Calculated properties

[rev-vdW-DF2] OH adlayer on the Co/Si-terminated CoSi2(110) surface, surface cell area 1.21 nm² (remark: the surface itself rearranges): electron work function at a surface coverage of 9.9 nm⁻² = 3.99 eV, Δq_Bader per adsorbate (mean, negative for electron gain) at 9.9 nm⁻² = -0.77 e, electron work function at a surface coverage of 11.5 nm⁻² = 4.22 eV, Δq_Bader per adsorbate (mean, negative for electron gain) at 11.5 nm⁻² = -0.78 e
[r²SCAN-D4//ωB97X-D3(BJ)] C2H + F⁻ channel of DEA to gaseous C2HF, parent molecule: fluoroacetylene (remark: not checked against measurements): thermochemical onset at 0 K = 2.25 eV